Computed values

Within Boltzmann equation in PET-OMat, on a structure that the potential relaxed and DFT didn't, cubic nickel monoxide (temperature: 300) (remark: without scattering by spins) is found to have a MLIP-based phonon thermal conductivity in the b direction at 300 K from Boltzmann transport theory of 33.04 W/(m K) and a lattice thermal conductivity κ<sub>L</sub> in the c direction at 300 K from the phonon BTE with a machine learning interatomic potential of 33.04 W/(m K). In experiments on it, the thermal conductivity is 0.37 W/(cm K) (single crystal, 310 K).
Within Boltzmann equation in PET-OMat, on a structure that the potential relaxed and DFT didn't, cubic CdGd<sub>2</sub>O<sub>4</sub> (space group Fd-3m, cubic) (temperature: 300) (remark: without scattering by spins) is found to have a MLIP-based phonon thermal conductivity in the b direction at 300 K from Boltzmann transport theory of 5.90 W/(m K) and a lattice thermal conductivity κ<sub>L</sub> in the c direction at 300 K from the phonon BTE with a machine learning interatomic potential of 5.90 W/(m K).
orthorhombic VEr<sub>2</sub>O<sub>5</sub> (space group Pnma, orthorhombic) (temperature: 300) was studied in Boltzmann equation in PET-OMat, on a structure that the potential relaxed and DFT didn't (remark: without scattering by spins), where its MLIP-based phonon thermal conductivity in the b direction at 300 K from Boltzmann transport theory equals 7.34 W/(m K) and its lattice thermal conductivity κ<sub>L</sub> in the c direction at 300 K from the phonon BTE with a machine learning interatomic potential equals 5.04 W/(m K).
rhombohedral V<sub>7</sub>InO<sub>18</sub> (space group R32, rhombohedral) (temperature: 300) was studied in Boltzmann equation in PET-OMat, on a structure that the potential relaxed and DFT didn't (remark: without scattering by spins), where its MLIP-based phonon thermal conductivity in the b direction at 300 K from Boltzmann transport theory equals 0.91 W/(m K) and its lattice thermal conductivity κ<sub>L</sub> in the c direction at 300 K from the phonon BTE with a machine learning interatomic potential equals 2.73 W/(m K).
Within Boltzmann equation in PET-MAD, on a structure that the potential relaxed and DFT didn't, monoclinic MoGeAs (space group C2/m, monoclinic) (temperature: 300) (remark: without scattering by electrons; metallic, and in good metals electrons carry most of the heat; the lattice part leaves out scattering by electrons, so may be too high) is found to have a MLIP-based phonon thermal conductivity in the b direction at 300 K from Boltzmann transport theory of 12.39 W/(m K) and a lattice thermal conductivity κ<sub>L</sub> in the c direction at 300 K from the phonon BTE with a machine learning interatomic potential of 10.55 W/(m K).
Gd2O3 (space group Ia-3) (temperature: 300) was studied in Boltzmann equation in PET-OMat, on a structure that the potential relaxed and DFT didn't (remark: without scattering by spins), where its MLIP-based phonon thermal conductivity in the b direction at 300 K from Boltzmann transport theory equals 8.48 W/(m K) and its lattice thermal conductivity κ<sub>L</sub> in the c direction at 300 K from the phonon BTE with a machine learning interatomic potential equals 8.48 W/(m K). Measurements on it find a thermal conductivity of 0.1 W/(cm K).
NiCo2(AsO4)2 (space group Cmce) (temperature: 300) was studied in Boltzmann equation in PET-OMat, on a structure that the potential relaxed and DFT didn't (remark: without scattering by spins), where its MLIP-based phonon thermal conductivity in the b direction at 300 K from Boltzmann transport theory equals 6.63 W/(m K) and its lattice thermal conductivity κ<sub>L</sub> in the c direction at 300 K from the phonon BTE with a machine learning interatomic potential equals 7.56 W/(m K).
Within Boltzmann equation in PET-OMat, on a structure that the potential relaxed and DFT didn't, triclinic V<sub>15</sub>F<sub>32</sub> (space group P-1, triclinic) (temperature: 300) (remark: without scattering by electrons or spins) is found to have a MLIP-based phonon thermal conductivity in the b direction at 300 K from Boltzmann transport theory of 5.52 W/(m K) and a lattice thermal conductivity κ<sub>L</sub> in the c direction at 300 K from the phonon BTE with a machine learning interatomic potential of 5.26 W/(m K).
rhombohedral NiMg<sub>7</sub>O<sub>8</sub> (space group R-3m, rhombohedral) (temperature: 300) was studied in Boltzmann equation in PET-OMat, on a structure that the potential relaxed and DFT didn't (remark: without scattering by spins), where its MLIP-based phonon thermal conductivity in the b direction at 300 K from Boltzmann transport theory equals 22.13 W/(m K) and its lattice thermal conductivity κ<sub>L</sub> in the c direction at 300 K from the phonon BTE with a machine learning interatomic potential equals 13.89 W/(m K).
trigonal GaLiGe<sub>2</sub>Si<sub>5</sub>As<sub>2</sub> (space group P3m1, trigonal) (temperature: 300) was studied in Boltzmann equation in PET-MAD, on a structure that the potential relaxed and DFT didn't (remark: without scattering by electrons), where its MLIP-based phonon thermal conductivity in the b direction at 300 K from Boltzmann transport theory equals 26.37 W/(m K) and its lattice thermal conductivity κ<sub>L</sub> in the c direction at 300 K from the phonon BTE with a machine learning interatomic potential equals 3.91 W/(m K).
Within Boltzmann equation in PET-OMat, on a structure that the potential relaxed and DFT didn't, cubic magnesium chromite (space group Fd-3m, cubic) (temperature: 300) (remark: without scattering by spins) is found to have a MLIP-based phonon thermal conductivity in the b direction at 300 K from Boltzmann transport theory of 51.43 W/(m K) and a lattice thermal conductivity κ<sub>L</sub> in the c direction at 300 K from the phonon BTE with a machine learning interatomic potential of 51.43 W/(m K).
calcite-type iron(III) borate (temperature: 300) was studied in Boltzmann equation in PET-OMat, on a structure that the potential relaxed and DFT didn't (remark: without scattering by spins), where its MLIP-based phonon thermal conductivity in the b direction at 300 K from Boltzmann transport theory equals 15.89 W/(m K) and its lattice thermal conductivity κ<sub>L</sub> in the c direction at 300 K from the phonon BTE with a machine learning interatomic potential equals 16.67 W/(m K).